Calculated properties

According to MACE-MPA-0 (machine-learned potential), CoPdPt₂N (P4/mmm, tetragonal) has an atomic volume of 13.1 Å3/atom.
According to EV93, LiRhSe₂ (P-3m1, trigonal) (remark: doubtful) has a direction-averaged optical dielectric constant of 16.54 and a direction-averaged n(0) of 4.067.
At the r2SCAN meta-GGA level, ordered Mg₀.₄Cd₀.₆S (R-3m, rhombohedral) shows a lowest optical phonon frequency at Γ (imaginary shown as negative) of 55.64 cm^-1.
According to HSE06+D3(BJ), InAl₂Te₃ (C2/m, monoclinic) has a formation energy of -0.38 eV atom⁻¹.